- Cu2Ba2F7 [#2]: r2SCAN pressure coefficient of the band gap dE_g/dP -1.4 meV/GPa, calculated band gap volume deformation potential 0.05 eV, calculated direct-gap volume deformation potential aV 0.00 eV, volume scaling exponent of the magnetic moment 0.05, B 36.7 GPa
- Cs2PtI6 [Fm-3m]: r2SCAN+rVV10 pressure coefficient of the band gap dE_g/dP -180 meV/GPa, calculated band gap volume deformation potential 2.62 eV, calculated direct-gap volume deformation potential aV 2.52 eV, B 14.5 GPa